DFT results

| compound | symmetry | method | result |
|---|---|---|---|
| tetragonal V<sub>3</sub>Ir<sub>4</sub>Zn | #123 | DFT (r2SCAN) | vanadium 3d density of states at the Fermi energy per eV per vanadium atom 0.94; iridium 5d density of states at the Fermi energy per eV per iridium atom 0.39; zinc 3d density of states at the Fermi energy per eV per zinc atom 0.013 |
| Sc4SnC2Bi | P-6m2 | DFT (r2SCAN) | scandium 3d density of states at the Fermi energy per eV per scandium atom 0.68; tin 5s density of states at the Fermi energy per eV per tin atom 0.026; tin 5p density of states at the Fermi energy per eV per tin atom 0.31; carbon 2p density of states at the Fermi energy per eV per carbon atom 0.018; bismuth 6s density of states at the Fermi energy per eV per bismuth atom 0.014; bismuth 6p density of states at the Fermi energy per eV per bismuth atom 0.27 |
| rhombohedral Rb<sub>4</sub>La<sub>3</sub>PaTe<sub>8</sub> | #166 | r²SCAN+rVV10 | lanthanum 5d density of states at the Fermi energy per eV per lanthanum atom 0.59; lanthanum 4f density of states at the Fermi energy per eV per lanthanum atom 0.039; protactinium 6d density of states at the Fermi energy per eV per protactinium atom 0.61; protactinium 5f density of states at the Fermi energy per eV per protactinium atom 2.17; tellurium 5s density of states at the Fermi energy per eV per tellurium atom 0.003; tellurium 5p density of states at the Fermi energy per eV per tellurium atom 0.039 |
| cubic ScWTcOs | #216 | DFT (r2SCAN) | scandium 3d density of states at the Fermi energy per eV per scandium atom 0.087; tungsten 5d density of states at the Fermi energy per eV per tungsten atom 0.17; technetium 4d density of states at the Fermi energy per eV per technetium atom 0.16; osmium 5d density of states at the Fermi energy per eV per osmium atom 0.11 |
| Y3SnN | Cmcm | DFT (r2SCAN) | yttrium 4d density of states at the Fermi energy per eV per yttrium atom 0.77; tin 5s density of states at the Fermi energy per eV per tin atom 0.014; tin 5p density of states at the Fermi energy per eV per tin atom 0.17; nitrogen 2p density of states at the Fermi energy per eV per nitrogen atom 0.046 |
| cubic BaPt<sub>4</sub>Si<sub>12</sub> | #204 | DFT (r2SCAN) | barium 5d density of states at the Fermi energy per eV per barium atom 0.35; platinum 5d density of states at the Fermi energy per eV per platinum atom 0.16; silicon 3p density of states at the Fermi energy per eV per silicon atom 0.61 |
| monoclinic Ta<sub>2</sub>Se | #12 | DFT (r2SCAN) | tantalum 5d density of states at the Fermi energy per eV per tantalum atom 0.63; selenium 4p density of states at the Fermi energy per eV per selenium atom 0.12 |
| cubic Hf<sub>4</sub>N | #221 | DFT (r2SCAN) | hafnium 5d density of states at the Fermi energy per eV per hafnium atom 0.85; nitrogen 2p density of states at the Fermi energy per eV per nitrogen atom 0.042 |
| BaIn3Bi3 | R-3 | r²SCAN+rVV10 | barium 5d density of states at the Fermi energy per eV per barium atom 0.18; indium 5s density of states at the Fermi energy per eV per indium atom 0.15; indium 5p density of states at the Fermi energy per eV per indium atom 0.17; bismuth 6s density of states at the Fermi energy per eV per bismuth atom 0.023; bismuth 6p density of states at the Fermi energy per eV per bismuth atom 0.20 |
| monoclinic Hf<sub>4</sub>Ti<sub>2</sub>C<sub>3</sub>S<sub>3</sub> | #15 | DFT (r2SCAN) | hafnium 5d density of states at the Fermi energy per eV per hafnium atom 0.25; titanium 3d density of states at the Fermi energy per eV per titanium atom 0.53; carbon 2p density of states at the Fermi energy per eV per carbon atom 0.026; sulfur 3p density of states at the Fermi energy per eV per sulfur atom 0.025 |
| rhombohedral YSc<sub>2</sub>MgRh<sub>4</sub> | #166 | DFT (r2SCAN) | yttrium 4d density of states at the Fermi energy per eV per yttrium atom 0.29; scandium 3d density of states at the Fermi energy per eV per scandium atom 0.34; rhodium 4d density of states at the Fermi energy per eV per rhodium atom 0.15 |
| tetragonal TaW<sub>3</sub> | #123 | DFT (r2SCAN) | tantalum 5d density of states at the Fermi energy per eV per tantalum atom 0.21; tungsten 5d density of states at the Fermi energy per eV per tungsten atom 0.26 |
| LaEu2Pt3Pb3 | Amm2 | DFT (r2SCAN) | lead 6p density of states at the Fermi energy per eV per lead atom 0.66 |
| hexagonal Mg<sub>2</sub>RhGa<sub>3</sub> | #194 | DFT (r2SCAN) | rhodium 4d density of states at the Fermi energy per eV per rhodium atom 0.46; gallium 4s density of states at the Fermi energy per eV per gallium atom 0.058; gallium 4p density of states at the Fermi energy per eV per gallium atom 0.40 |
| tetragonal TiPd<sub>12</sub>Bi<sub>3</sub> | #123 | DFT (r2SCAN) | titanium 3d density of states at the Fermi energy per eV per titanium atom 1.20; palladium 4d density of states at the Fermi energy per eV per palladium atom 0.50; bismuth 6s density of states at the Fermi energy per eV per bismuth atom 0.054; bismuth 6p density of states at the Fermi energy per eV per bismuth atom 1.05 |
| cubic LiFePt<sub>6</sub> | #225 | DFT (r2SCAN) | iron 3d density of states at the Fermi energy per eV per iron atom 0.46; platinum 5d density of states at the Fermi energy per eV per platinum atom 0.71 |
| monoclinic La<sub>2</sub>Ni<sub>2</sub>Ga<sub>3</sub> | #12 | DFT (r2SCAN) | lanthanum 5d density of states at the Fermi energy per eV per lanthanum atom 0.98; lanthanum 4f density of states at the Fermi energy per eV per lanthanum atom 0.10; nickel 3d density of states at the Fermi energy per eV per nickel atom 0.47; gallium 4s density of states at the Fermi energy per eV per gallium atom 0.032; gallium 4p density of states at the Fermi energy per eV per gallium atom 0.35 |
| Tl3Ce2VSe6 | C2/m | r²SCAN+rVV10 | thallium 6s density of states at the Fermi energy per eV per thallium atom 0.026; thallium 6p density of states at the Fermi energy per eV per thallium atom 0.021; cerium 5d density of states at the Fermi energy per eV per cerium atom 0.051; cerium 4f density of states at the Fermi energy per eV per cerium atom 4.88; vanadium 3d density of states at the Fermi energy per eV per vanadium atom 2.06; selenium 4p density of states at the Fermi energy per eV per selenium atom 0.071 |
| orthorhombic SrAuIn | #62 | DFT (r2SCAN) | strontium 4d density of states at the Fermi energy per eV per strontium atom 0.35; gold 5d density of states at the Fermi energy per eV per gold atom 0.056; indium 5s density of states at the Fermi energy per eV per indium atom 0.044; indium 5p density of states at the Fermi energy per eV per indium atom 0.57 |
| tetragonal Nb<sub>6</sub>VNi | #139 | DFT (r2SCAN) | niobium 4d density of states at the Fermi energy per eV per niobium atom 0.75; vanadium 3d density of states at the Fermi energy per eV per vanadium atom 1.05; nickel 3d density of states at the Fermi energy per eV per nickel atom 0.63 |
| hexagonal LaPtSb | #194 | r²SCAN+rVV10 | lanthanum 5d density of states at the Fermi energy per eV per lanthanum atom 0.40; lanthanum 4f density of states at the Fermi energy per eV per lanthanum atom 0.034; platinum 5d density of states at the Fermi energy per eV per platinum atom 0.049; antimony 5s density of states at the Fermi energy per eV per antimony atom 0.006; antimony 5p density of states at the Fermi energy per eV per antimony atom 0.088 |
| Heusler Cu<sub>2</sub>ZrAl | #225 | DFT (r2SCAN) | copper 3d density of states at the Fermi energy per eV per copper atom 0.080; zirconium 4d density of states at the Fermi energy per eV per zirconium atom 0.65; aluminum 3p density of states at the Fermi energy per eV per aluminum atom 0.20 |
| HfPdPtIn | F-43m | DFT (r2SCAN) | hafnium 5d density of states at the Fermi energy per eV per hafnium atom 0.79; palladium 4d density of states at the Fermi energy per eV per palladium atom 0.31; platinum 5d density of states at the Fermi energy per eV per platinum atom 0.30; indium 5s density of states at the Fermi energy per eV per indium atom 0.032; indium 5p density of states at the Fermi energy per eV per indium atom 0.37 |
| trigonal Ag<sub>2</sub>ScZr<sub>2</sub>S<sub>6</sub> | #162 | DFT (r2SCAN) | silver 4d density of states at the Fermi energy per eV per silver atom 0.050; scandium 3d density of states at the Fermi energy per eV per scandium atom 0.62; zirconium 4d density of states at the Fermi energy per eV per zirconium atom 1.03; sulfur 3p density of states at the Fermi energy per eV per sulfur atom 0.11 |